Calculated properties

La4PTe2S (P2/m) by GGA-PBEsol => formation enthalpy -1.80 eV atom⁻¹
WAs (tungsten arsenide) (I41md) by GGA-PBEsol => volume 16.0 Å³ per atom
Ti3HfCN3 (P4/mmm), +1.5% uniaxial strain along [110] by PET-OMat-S (machine-learned potential) => volume 10.5 Å³ per atom
Ti-Ir-Co compound Ti4IrCo (P4/mmm), shear strain of +1.2% between the [100] and [001] directions by GGA-PBEsol => average nearest-neighbor distance 2.598 Å, shortest Ti–neighbor distance in the first coordination shell 2.551 Å, distance from Ti to its farthest first-shell neighbor 3.324 Å